[r2SCAN] PbFCl-type CaHCl in P4/nmm, #129: ρ_calc = 2.54 g cm⁻³, energy relative to the most stable decomposition products = -31 meV atom⁻¹, atomization energy per atom = 3.65 eV/atom [experiment: density = 2.45 g/cm³ (PbClF type, 298 K)]
[r2SCAN] SrHgO2 in R-3m: ΔE_f = -1.85 eV/atom